Simulation summary

When cubic LaSb (100) on top of rhombohedral Ni3Se2 (10-11) is calculated with r2SCAN+rVV10, the work of separation is 1.03 J/m², the shortest distance across is 2.64 Å and the contact potential is -0.70 eV. When rhombohedral LiPb (10-11) on top of orthorhombic GeS (001) is calculated with r2SCAN+rVV10 (remark: this method failed a lab check: work of separation), the work of separation is 0.94 J/m². We ran r2SCAN+rVV10 on anti-ThCr2Si2-type Gd2BiO2 (001) on top of rhombohedral CuGaO2 (01-12) and found that its shortest distance across is 2.37 Å and its interface dipole is 0.64 eV. When Ag(001) on Mg-ended KMgF3(001) (cubic perovskite structure) is calculated with r2SCAN+rVV10 with HSE06 band edges, the electron barrier is 4.18 eV. As measured, Bi on MgO has a work of adhesion of 0.032 J/m² (single crystal, (110) face, 873 K, liquid metal, from contact angle). When Bi (0001) on MgO (001) (rock salt structure) is calculated with r2SCAN+rVV10 (remark: this method failed a lab check: a work of adhesion's change between two substrates), the work of separation is 0.33 J/m², the work of adhesion (at most twice the metal's surface energy) is 0.33 J/m² and the contact angle is 87 degrees. When P6/mmm YSi2(11-20) on Pbam Pb3O4(110) is calculated with r2SCAN+rVV10 with HSE06 band edges (remark: this method failed a lab check: a barrier's change between two metals on one substrate), the electron barrier is 0.52 eV and the hole barrier is 1.22 eV. We ran HSE06 + spin-orbit coupling on the GaSb0.1875As0.8125/GaAs heterojunction, strained to GaAs (001) and found that its electron barrier from the first layer into the second is 0.010 eV, its hole barrier from the first layer into the second is 0.305 eV, its calculated first layer's gap is 0.989 eV and its calculated second layer's gap is 1.304 eV. We ran r2SCAN with HSE06 band edges on an InP3/Si (001) Schottky junction (remark: this method failed its lab check) and found that its electron barrier is 0.24 eV and its hole barrier is 0.88 eV. We ran HSE06 hybrid DFT on Ga in place of Si at the interface of NiSi(001) on Si(001) (1.12×10¹⁴ per cm²) (remark: an idealized interface; the same calculation in r2SCAN failed its lab check) and found that its electron barrier is 0.83 eV and its hole barrier is 0.32 eV. We ran r2SCAN with HSE06 band edges on a-HfO2 with a largely disordered CaCd metal gate, with 7 interfacial O atoms per nm² (remark: a learned potential made the glass; doubtful) and found that its hole barrier is 4.177 eV. When a film of orthorhombic Sr3Sn2O7 (100) on perovskite CaSnO3 (010) is calculated with r2SCAN+rVV10 with HSE06 band edges, the valence offset (film less substrate) is 0.30 eV and the conduction offset (film less substrate) is 0.22 eV. We ran r2SCAN meta-GGA on AlAs on (001) GaAs with Bi substitution for As at the interface (1.56×10¹⁴ per cm²) and found that its segregation energy (from the interior of GaAs) is 0.01 eV, its segregation energy (from the interior of AlAs) is -0.38 eV, its partition energy (inside AlAs less inside GaAs) is 0.39 eV and its shift of the band offsets (AlAs less GaAs) is 0.00 eV. When crystalline Ti on amorphous HfSiO4 with 4.5 O/nm² between them is calculated with r2SCAN meta-GGA (remark: a learned potential made the glass), the work function of the parted electrode is 4.034 eV and the unrelaxed work of separation is 2.604 J/m². When a TiP/AlGaN2 (10-10) Schottky junction is calculated with r2SCAN meta-GGA, the interface energy is 1.51 J/m². When ZrW2 on AlGaN2(10-10) is calculated with r2SCAN with HSE06 band edges (remark: this method failed its lab check), the electron barrier is 1.51 eV and the hole barrier is 2.67 eV. When cubic Fe4N (110) on top of perovskite YScO3 (100) is calculated with r2SCAN+rVV10 (remark: this method failed a lab check: work of separation), the work of separation is 2.08 J/m². We ran r2SCAN meta-GGA on a-ZrO2 with a crystalline Zr3TaC4 metal gate, with 2 interfacial O atoms per nm² (remark: a learned potential made the glass; this method failed its lab check) and found that its effective work function is 4.713 eV. When a vertical W0.5Mo0.5Te2/MoTe2 heterostructure of monolayers is calculated with r2SCAN+rVV10, the binding energy is 17.06 meV/Å², the spacing is 3.897 Å and the interface dipole is 0.019 eV. We ran r2SCAN+rVV10 with HSE06 band edges on anti-ThCr2Si2-type Gd2BiO2 (101)/orthorhombic BaPdS2 (010) (remark: this method failed a lab check: a barrier's change between two metals on one substrate; 4f levels left out) and found that its electron barrier is 0.10 eV and its hole barrier is 1.10 eV. When amorphous Ta2O5 on monolayer WS2 is calculated with dielectric-dependent PBE0 (remark: a learned potential made the glass; this method failed its lab check), the calculated insulator gap is 5.679 eV. We ran r2SCAN+rVV10 with HSE06 band edges on a film of tetragonal CuGaSe2 (110) on cubic CuBr (110) (remark: this method missed its lab check) and found that its valence offset (film less substrate) is 0.26 eV and its conduction offset (film less substrate) is -0.56 eV. When P21/c Ag2SiS3(001) on R-3m TlSbTe2(10-14) is calculated with r2SCAN+rVV10, the work of separation is 0.57 J/m², the shortest distance across is 2.76 Å and the interface dipole is 0.77 eV. When a PdSi/diamond (111) Schottky junction is calculated with r2SCAN with HSE06 band edges (remark: this method failed its lab check), the electron barrier is 4.50 eV and the hole barrier is 0.79 eV. We ran r2SCAN+rVV10 on C15 PrMg2 (110) on top of monoclinic As2Se3 (010) and found that its shortest distance across is 2.50 Å and its interface dipole is -1.41 eV.